First-principles data

crystal  space group  system  theory  energy relative to the unstrained cell [meV/atom]  mean in-plane stress, positive in tension [GPa]
hexagonal ordered Sn0.5Ge0.5  P-6m2, No. 187  ε_biax = +3% in the (11-20) plane, all other strains zero  GFN1-xTB (tight binding)  23.20  4.076